First-principles data

DFT-r2SCAN gives ScNbCo2Bi2 in Pmn21, #31 an electrons per atom (filled shells, Bi 6s) of 1.6, a band centre from the valence band top (filled shells, Bi 6s) of -11.55 eV, an electrons per atom (filled shells, Bi 6p) of 3.7 and a band centre from the valence band top (filled shells, Bi 6p) of -3.43 eV.